With r2SCAN, we obtain for 193Ir Mössbauer spectroscopy of Mg2IrSi in P63/mmc an iridium isomer shift referenced to metallic iridium of 0.73 mm/s.

With r2SCAN, we obtain for Sr2MnUS5 in Cmc21 a V/N of 24.5 A^3/atom.

Calculations on LuV6Sn6 in P6/mmm with r2SCAN yield a wavelength of the reflectance dip of 390 nm and a reflectance at the dip minimum of 41 %.

Calculations on YMg2Pt9 in R-3m with r2SCAN yield a lightness (L*) of 84, a CIELAB red-green coordinate a* of 0.00, a CIE 1976 b* coordinate of 5 and a colour coordinate C* (CIELAB) of 5.

With r2SCAN, we obtain for La6Sn2CN in Fm-3m a spectral reflectance R(λ) at 450 nm of 46 %, a spectral reflectance R(λ) at 550 nm of 42 %, a spectral reflectance R(λ) at 633 nm of 41 % and a spectral reflectance R(λ) at 650 nm of 41 %.

With r2SCAN+rVV10, we obtain for MoO3 in Pc a m_e* of 1.10 m0.

Calculations on Pd2TiGe in I4/mmm with r2SCAN yield an optical absorption per unit volume of a small spherical particle in water between 400 and 700 nm of 11 μm²/μm³ and an optical absorption per unit volume of a small spherical particle in water between 700 and 1350 nm of 3.8 μm²/μm³.

Calculations on Hf6Si2B in P-62m with r2SCAN yield a shortest Hf–B bond length of 2.48 Å and a shortest Hf–Si bond length of 2.81 Å.

With r2SCAN, we obtain for Sr4Mg3In in P4/mmm a V_zz(In) of -4.51 ×10²¹ V/m², a η_Q(In) of 0.00, a size of the In NMR quadrupolar coupling C_Q of 84.3 MHz and a highest In NQR frequency of 14.0 MHz.

Calculations on InVI2F in P4/mmm with r2SCAN+U+rVV10 yield an average net Bader charge per In atom of 0.67 e, an average net Bader charge per V atom of 1.44 e, an average net Bader charge per I atom of -0.64 e and an average net Bader charge per F atom of -0.83 e.

With r2SCAN+rVV10, we obtain for damaraite (Pb3O2(OH)Cl) an effective hole mass parallel to b of 1.2 m0, a hole mass parallel to the c-axis of 3.9 m0 and an a-axis hole mass m_h,a of 7.2 m0.

With r2SCAN, we obtain for KNa3Pa2S6 in C2/m an energy above hull (E_hull) of 67 meV atom⁻¹, a cohesive energy per atom of 4.59 eV/atom, a mass density of 4.22 g/cm³ and a DFT+SOC formation energy of -1.704 eV/atom.

With r2SCAN, we obtain for TiFeRh2 in P4/mmm a normalized volume derivative of the magnetic moment, (V/M)(dM/dV) of 0.67 and a bulk modulus −V(∂P/∂V) of 206 GPa.

With r2SCAN+U, we obtain for RaCr(AsO4)2 in C2/m a m_e* of 3.60 m0.

With r2SCAN+U shifted to the HSE06 gap, we obtain for Ba2CoO4 in Cmcm a refractive index along the a axis at 589 nm of 2.02, a refractive index for 589 nm light polarised parallel to the b-axis of 1.97 and a refractive index n in the crystallographic c direction at λ = 589 nm of 2.00.

With r2SCAN, we obtain for Y7Pt3 in P63mc an ω_p of 1.26 eV, a r.m.s. Fermi speed of 1.21 ×10⁵ m/s, a ρ_0 × λ of 40.5 ×10⁻¹⁶ Ω m², a min. plasma freq. of 1.25 eV, a largest principal plasma frequency of 1.26 eV and a resistivity scaling figure of merit ρλ for the best axis of 40.1 ×10⁻¹⁶ Ω m².

Calculations on Hf4Co3Ni in R-3m with r2SCAN yield a V_zz(Ni) of 0.22 ×10²¹ V/m², a η_Q(Ni) of 0.00, a size of the Ni NMR quadrupolar coupling C_Q of 0.847 MHz and a highest Ni NQR frequency of 0.424 MHz.

With r2SCAN+rVV10, we obtain for RbAgS3 in C2/c an average volume of rubidium atoms by Bader partitioning of 27.8 Å3, an average volume of silver atoms by Bader partitioning of 23.7 Å3 and an average volume of sulfur atoms by Bader partitioning of 26.0 Å3.

With r2SCAN, we obtain for YPtCuGa2 in P4/nmm a lightness (L*) of 81, a CIELAB red-green coordinate a* of -1, a CIE 1976 b* coordinate of 16 and a colour coordinate C* (CIELAB) of 16.

Calculations on GdI2 in P63/mmc with r2SCAN+rVV10 yield an antiferromagnetic transition temperature of 305 K, a T_MFA of 709 K, a Curie–Weiss temperature of 709 K and a magnon energy bandwidth of 74 meV.

With r2SCAN, we obtain for Mg2Pt5In in Pbam an imaginary part of the dielectric constant due to interband transitions at 0.5 eV of 55, an imaginary part of the dielectric constant due to interband transitions at 0.75 eV of 31, an imaginary part of the dielectric constant due to interband transitions at 1 eV of 38, an imaginary part of the dielectric constant due to interband transitions at 1.25 eV of 38, an imaginary part of the dielectric constant due to interband transitions at 1.5 eV of 45 and an imaginary part of the dielectric constant due to interband transitions at 2 eV of 32.

With r2SCAN+rVV10, we obtain for Ba4PbTeBr2 in P2/m an imaginary part of the dielectric constant due to interband transitions at 0.5 eV of 4.6, an imaginary part of the dielectric constant due to interband transitions at 0.75 eV of 5.1, an imaginary part of the dielectric constant due to interband transitions at 1 eV of 6.3, an imaginary part of the dielectric constant due to interband transitions at 1.25 eV of 5.6, an imaginary part of the dielectric constant due to interband transitions at 1.5 eV of 5.3 and an imaginary part of the dielectric constant due to interband transitions at 2 eV of 4.6.

With r2SCAN, we obtain for AuIn6Ge2 in P-62m a Fermi-level density of states of 0.38 per eV per atom.

Calculations on BaMgNiF7 in P21/c with r2SCAN+U yield a shortest Ni–F bond length of 1.76 Å, a shortest Mg–F bond length of 1.89 Å and a shortest Ba–F bond length of 2.58 Å.

Calculations on Fr2TaBr6 in Fm-3m with r2SCAN+rVV10 yield an average net Bader charge per Fr atom of 0.86 e, an average net Bader charge per Ta atom of 2.06 e and an average net Bader charge per Br atom of -0.63 e.

With r2SCAN, we obtain for SrIr4Si2 in P42/mnm a Fermi-level density of states of 0.41 per eV per atom.

With r2SCAN, we obtain for Mg8AgAu2 in C2/m an Ag 4d partial density of states at the Fermi level per eV per Ag atom of 0.025 and an Au 5d partial density of states at the Fermi level per eV per Au atom of 0.030.

Calculations on CaNi4Sn in F-43m with r2SCAN yield an average volume of calcium atoms by Bader partitioning of 11.3 Å3, an average volume of nickel atoms by Bader partitioning of 13.5 Å3 and an average volume of tin atoms by Bader partitioning of 19.6 Å3.

With r2SCAN, we obtain for La2CuSbS6 in P21/c a C11 of 78.6 GPa, a C12 of 55.3 GPa, a C13 of 68.7 GPa, a C22 of 100 GPa, a C23 of 70.3 GPa and a C33 of 109 GPa.

Calculations on Cu2ZrGe in Cmcm with r2SCAN yield a Cu 3d PDOS per atom integrated over occupied states of 9.7, a barycentre of the filled part of the Cu 3d band referenced to the Fermi energy of -3.65 eV, a Zr 4d PDOS per atom integrated over occupied states of 3.2, a barycentre of the filled part of the Zr 4d band referenced to the Fermi energy of -2.61 eV, a Ge 4s PDOS per atom integrated over occupied states of 1.4 and a barycentre of the filled part of the Ge 4s band referenced to the Fermi energy of -9.60 eV.

Calculations on Te6O11Cl2 in Cmcm with r2SCAN+rVV10 yield a V_zz(Cl) of -4.97 ×10²¹ V/m², a η_Q(Cl) of 0.28, a size of the Cl NMR quadrupolar coupling C_Q of 9.82 MHz and a highest Cl NQR frequency of 4.97 MHz.

Calculations on Na2BaNpF8 in I-4m2 with r2SCAN yield a net magnetization of 0.19 T.